{"formula": "lanthanum cobalt gallium antimonide (La2CoGaSb)", "sg": "P4/mmm, tetragonal", "xc": "r2SCAN+rVV10", "E_form [eV/atom]": -0.73}
{"formula": "Mo-Co-Ir compound Mo2Co5Ir", "sg": "Amm2, orthorhombic", "xc": "DFT (r2SCAN)", "remark": "metallic, and in good metals electrons carry most of the heat", "Pugh ratio (K/G)": 1.87, "longitudinal speed of sound [km/s]": 5.92, "transverse elastic wave velocity vt [km/s]": 3.31, "mean sound speed [km/s]": 3.69, "Debye temperature TD [K]": 478, "κph,min [W/(m K)]": 1.3}